With a mean-field microkinetic model on rev-vdW-DF2 (worse than guessing on published processes), we obtain for Ir thermal ALD on Ir(211) with Ir(CH₂CHCH₂)(CO)₃ as the precursor and CH₃OH as the co-reactant (doses: 10 Pa for 2 s then 100 Pa for 10 s, with 5 s purges) (remark: this model missed its lab check; every site acts as a step edge in the model; the precursor already loosens a ligand as it lands; the model has no sink for the precursor's carbon, so any that stays limits growth; no growth of Ir, with solid C favoured; that may be false, as this functional puts deposition too far uphill; a gap in growth may be false, as a full layer can jam in the model) a net Ir loading per cycle at T = 100 °C of 0.00 atoms/nm² and a net Ir loading per cycle at T = 200 °C of 0.0053 atoms/nm².